DFT results

At the DFT-r2SCAN level, Sc2Pt9Zn (P4/mmm, tetragonal) shows a lattice parameter a of 3.958 angstrom and a lattice parameter c of 11.81 angstrom.